DFT results

1. Sb3As (R-3m): MACE-MPA-0 (machine-learned potential) volume 30 Å³ per atom